DFT results

Calculations on Hf on Si's site in alpha-quartz SiO2 [P3221] with DD-RSH-CAM yield a distance from the Hf atom to its nearest neighbour, O (charge +2) of 1.86 Å, a displacement of the Hf atom from the lattice site (charge +2) of 1.66 Å, a distance from the Hf atom to its nearest neighbour, O (charge +1) of 1.87 Å, a displacement of the Hf atom from the lattice site (charge +1) of 1.39 Å, a distance from the Hf atom to its nearest neighbour, O (charge 0) of 1.90 Å and a displacement of the Hf atom from the lattice site (charge 0) of 0.17 Å.
Calculations on a Ga atom (bonded to 4 O; 3.46 Å from the defect) at an O vacancy holding one H (charge -1; as H on metal; the missing O was bonded to 2 In and 1 Ga; nearest metals In at 1.6 Å, In at 2.0 Å, In at 2.9 Å, In at 3.5 Å and Ga at 3.5 Å) in low-density a-InGaZnO4 model with ρ = 5.24 g·cm⁻³ with LAK on r2SCAN geometries (remark: such values missed their lab check; a learned potential made the glass; metals trap two of the electrons, and in HSE06 such forms are almost never as stable as charge +1) yield a quadrupole coupling C_Q of ⁷¹Ga of 16.1 MHz.
Calculations on a Cl atom (bonded to Si, and to Mo of the surface; one of 3 alike) of intact adsorbed SiCl4 on bare Mo(110) (coverage 0.89 per nm²) with r2SCAN ΔSCF on r2SCAN+rVV10 geometries (remark: not checked against measurements; at best metastable, as a reacted form is lower) yield a core-level Cl 2p3/2 binding-energy shift (relative to Cl bonded to Si in gaseous SiCl4, after adding the adsorbate-free surface's work function) of -1.20 eV, an initial-state part of the Cl 2p3/2 shift (relative to Cl bonded to Si in gaseous SiCl4, after adding the adsorbate-free surface's work function) of 1.61 eV and a final-state (screening) part of the Cl 2p3/2 shift (relative to Cl bonded to Si in gaseous SiCl4, after adding the adsorbate-free surface's work function) of -2.81 eV.
Calculations on the reaction [C4H9S]* + RuCpEt(CO)2 → [C4H9S]Ru(C5H5)Et(CO)* + CO (RuCpEt(CO)2 = dicarbonyl(cyclopentadienyl)(ethyl)ruthenium) at a full inhibitor layer of butanethiol (bound by BuSH → C4H9S* + ½ H2; 5.7 per nm²), less one molecule per cell, on bare Ru(0001) (1.57 nm² cell) with rev-vdW-DF2//r2SCAN+rVV10 (remark: not checked against measurements; from a constrained structure, not a true saddle) yield a transition-state energy (relative to the separated reactants) of 2.43 eV and an activation barrier (from the adsorbed state) of 2.96 eV.
Calculations on lead-doped ZrO2, antipolar orthorhombic phase (Pbca), 6.25% of cation sites doped, 3.12% of oxygen sites vacant as compensation (stress-free, one quasi-random Zr30Pb2O62 cell) with HSE06 on r2SCAN+rVV10 geometries (remark: not checked against measurements) yield a highest filled level relative to the polar Pca21 phase's (aligned at the anions) of -0.03 eV and a lowest empty level relative to the polar Pca21 phase's (aligned at the anions) of 0.06 eV.
Calculations on the aqueous cleavage of the Si-O bond of Si(OH)2F-OSi(OH)3 (a cluster model of SiO2) by H2F3⁻ (3 further explicit waters, etchant at 1 mol/L, an alternative to the lowest path found, associative path) with LC-ωPBE-D3(BJ)/SMD//B3LYP-D4 (remark: this method missed its lab check) yield a Gibbs energy barrier at 25 °C (largest rise from the reactants or any minimum reached first) of 33.2 kJ/mol.
Calculations on gaseous GeMe2F2 (name: difluorodimethylgermane) with binary-encounter-Bethe (BEB) theory on Hartree-Fock orbitals with an ωB97M-V threshold (remark: not checked against measurements) yield a peak total electron-impact ionization cross section of 9.79 Å² and an electron energy at the peak of the ionization cross section of 90 eV.
With LC-ωPBE-D3(BJ)/SMD//B3LYP-D4, we obtain for the aqueous cleavage of the Si-N bond of Si(NHSiH3)2(OH)-NHSiH3 (a cluster model of silicon nitride) by acid hydrolysis with H3O⁺ (3 further explicit waters, etchant at 1 mol/L, associative path) (remark: this method missed its lab check) a Gibbs energy of the reactant complex relative to the separated reactants (25 °C) of 21.4 kJ/mol, a Gibbs energy of the first transition state relative to the separated reactants (Si-O forms, 25 °C) of 53.3 kJ/mol, a Gibbs energy of the intermediate relative to the separated reactants (adduct, 25 °C) of 38.2 kJ/mol, a Gibbs energy of the second transition state relative to the separated reactants (Si-N breaks, 25 °C) of 43.1 kJ/mol and a Gibbs energy of the product complex relative to the separated reactants (25 °C) of -23.7 kJ/mol.
Calculations on the etch step (*Si)GeF3 + HF(g) → *SiH + GeF4(g) (HF breaking the last Ge-Si back bond; once the site has reacted with 2 F2) on F-terminated Si0.5Ge0.5(100)-(2×1) surface with one F per dimer atom (at a site where one Ge atom starts bonded to F at 1.70, F at 1.74, F at 1.75, Si at 2.38 Å, 1.22 nm² cell) with transition-state theory on r2SCAN+rVV10 (remark: this method missed its lab check on barriers; one random arrangement of the alloy) yield a log10 of the rate of crossing the barrier in s⁻¹ (from the gas at 1 Torr, per free site, 25 °C) of -23.6, a log10 of the rate of crossing the barrier in s⁻¹ (from the gas at 1 Torr, per free site, 250 °C) of -12.3, a log10 of the rate of crossing the barrier in s⁻¹ (from the gas at 1 Torr, per free site, 600 °C) of -6.2, a log10 of the rate constant of crossing the barrier in s⁻¹ (from the adsorbed state, 25 °C) of -19.6, a log10 of the rate constant of crossing the barrier in s⁻¹ (from the adsorbed state, 250 °C) of -5.8 and a log10 of the rate constant of crossing the barrier in s⁻¹ (from the adsorbed state, 600 °C) of 1.5.
With rev-vdW-DF2, we obtain for AlFI2 adsorbed on Al/Rh-terminated RhAl(110) (remark: this method missed its lab check on binding energies; a bond is so stretched that an adsorbate may be little more than its pieces; some starts fell apart, so it may be short-lived) a harmonic free energy of adsorption at 10 Pa (200 °C) of -1.82 eV, a harmonic free energy of adsorption at 10 Pa (300 °C) of -1.56 eV and a harmonic free energy of adsorption at 10 Pa (400 °C) of -1.31 eV.
With r2SCAN+rVV10 on rescaled PBEsol geometries, we obtain for the step (edge ∥ [011]) on the (100) surface (Al termination) of RuAl [Pm-3m] (unreconstructed, one layer high) (remark: not checked against measurements; not resolved from the numerical error) a step-step repulsion coefficient A (in an energy per length of A/w² for terraces of width w) of 271 meV Å.
With transition-state theory on HSE06-D3(BJ)//r2SCAN+rVV10, we obtain for the reaction Mg(C5H5)2(g) + H* → MgC5H5* + C5H6(g) (exchange with a surface group; the molecule's C atom bonds to the surface group's H atom, and the rest of the molecule stays on the surface) at a surface N atom on H-covered AlN(000-1) (H on three top atoms in four, 1.00 nm² cell) (remark: not checked against measurements; crowded by its periodic images) a log10 of the rate constant of crossing the barrier in s⁻¹ (from an intermediate, 1100 °C) of 7.0, a log10 of the rate constant of crossing the barrier in s⁻¹ (from an intermediate, 1350 °C) of 7.8 and a log10 of the rate constant of crossing the barrier in s⁻¹ (from an intermediate, 1600 °C) of 8.5.
Calculations on the asymmetric 52.2° grain boundary (5 -11 3)/(-5 -9 7) (Σ31) in fcc Ir with DFT (r2SCAN) (remark: not checked against measurements) yield a grain boundary energy of 1.59 J/m².
Calculations on the gas-phase DEA reaction MoH(CO)5 + e⁻ → Mo(CO)5⁻ + H with ωB97M-V//ωB97X-D3(BJ) (remark: not checked against measurements; far from the other functionals) yield a thermochemical threshold energy at 0 K of -0.04 eV.
Calculations on interstitial F in a stack of monoclinic ZrO2(010) sandwiched between TiN(001) electrodes (1.9 Å from the electrode's outer plane at interface 1, 9.2×10¹³ per cm²) with hybrid DFT (HSE06) (remark: one site in one model; the defect moves or rebonds away from this site) yield a number of Bader electrons that the electrode gains from the defect of -0.41 and a Bader charge of the F atom of -0.81 e.
With r2SCAN ΔSCF on r2SCAN+rVV10 geometries, we obtain for an F atom (bonded to Ta; F-Ta 1.84 Å) of intact adsorbed TaF5 on Cu(111) (clean surface) (coverage 1.14 per nm²) (remark: not checked against measurements; a charge-transfer final state, so the main line may lie higher) a core-level F 1s binding-energy shift (relative to F bonded to Ta in gaseous TaF5, 1.84 Å from its heavy neighbour, after adding the adsorbate-free surface's work function) of -2.95 eV and a final-state (screening) part of the F 1s shift (relative to F bonded to Ta in gaseous TaF5, 1.84 Å from its heavy neighbour, after adding the adsorbate-free surface's work function) of -2.44 eV.
Calculations on W/1H-MoS2 free-standing monolayer with a four-S vacancy cluster made of two adjacent empty columns (one W atom) with RPBE on r2SCAN+rVV10 geometries (remark: the same calculation in r2SCAN+rVV10 missed its lab check) yield a binding energy (at its deepest site, against the free atom, positive if bound) of 5.79 eV, an energy relative to the free atom (at the transition state for passing through) of -3.58 eV, an energy relative to an adatom on the pristine sheet (at its deepest site) of -4.49 eV and an energy relative to an adatom on the pristine sheet (at the transition state for passing through) of -2.28 eV.
Calculations on one K adatom on freestanding monolayer h-BN with a ring vacancy of six atoms with RPBE on r2SCAN+rVV10 geometries (remark: not checked against measurements; the saddle is unconfirmed; leaving the opening costs more) yield a barrier to pass through the sheet from where it lands of 0.00 eV.
Calculations on an O atom (neighbours Ga at 1.82 Å (which has 4 O), Ga at 1.93 Å (5 O), In at 2.20 Å (5 O)) in amorphous In-Ga oxide (In:Ga = 1:1) (defect-free, quenched sample 2) with DFT (r2SCAN) (remark: not checked against measurements; a learned potential made the glass) yield an initial-state O 1s binding-energy shift (relative to its element's mean in the defect-free film) of -0.16 eV.
With r2SCAN+rVV10, we obtain for the reaction C5H7O2* + H2 → Hacac + H* at a full inhibitor layer of acetylacetone (enol) (bound by Hacac + OH* → C5H7O2* + H2O; 3.3 per nm²) on amorphous HfO2 with 6.7 OH per nm² (1.19 nm² cell) (remark: this method missed its lab check on layers' densities and losses; one patch of a glass that a learned potential made) a reaction energy (from the separated reactants to the separated products) of 2.56 eV.
Calculations on LaNi2B2C [I4/mmm] (r2SCAN structure) with DFT (PBEsol) yield a mean Fermi velocity of 5.14 ×10⁵ m/s.
Calculations on polar orthorhombic Hf0.5Zr0.5O2 (space group Pca2_1) with 3.12% of the cations replaced by Lu and 3.12% by Ta (stress-free, one quasi-random Hf15Zr15LuTaO64 cell, uniform polarization reversal with oxygen crossing the cation planes, through Pbcm) with DFT (PBEsol) (remark: not checked against measurements) yield a switching barrier of 151.5 meV per formula unit, an energy of the reversed state relative to the start, with the dopants left in place of 0.6 meV per formula unit and a spontaneous polarization (half the charge switched along c) of 67.1 μC/cm².
Calculations on the reaction P-O + H2 → P-H + H-O of one molecule with one P-O bond in borophosphosilicate glass with three B and two P to 14 Si (modelled as Si28B6P4O75) (at one 1.56 Å bond picked as typical, with the attacked P bonded to 4 O, and the leaving O to 1 P and 1 Si at an angle of 147° to the bond) with transition-state theory on r2SCAN+rVV10 (remark: not checked against measurements; the glass is a bond-switching model; the highest of 2 saddles; the H passes by way of another atom; a higher saddle may lie on the way; no tunnelling or back reaction) yield a log10 of the prefactor in s⁻¹ (including the zero-point term, 25 °C) of 8.8, a log10 of the rate constant in s⁻¹ (once the molecule is beside the bond, 400 °C) of -8.4, a log10 of the rate per bond in s⁻¹ (in equilibrium with the gas at 1 bar, 400 °C) of -10.6, a log10 of the prefactor in s⁻¹ (including the zero-point term, 400 °C) of 8.9, a log10 of the rate constant in s⁻¹ (once the molecule is beside the bond, 900 °C) of -1.2 and a log10 of the rate per bond in s⁻¹ (in equilibrium with the gas at 1 bar, 900 °C) of -3.4.
Calculations on [PtCl2(OH)2(H2O)2] in aqueous solution (octahedral, singlet) with ωB97M-V/SMD//B3LYP-D4 with no outer waters yield an intrinsic atomic orbital charge on Pt of 1.53 e, a mean intrinsic atomic orbital charge per Cl ligand of -0.51 e, a mean intrinsic atomic orbital charge per hydroxide ligand of -0.46 e, a mean intrinsic atomic orbital charge per water ligand of 0.20 e and an intrinsic atomic orbital charge on the most positive H of 0.448 e.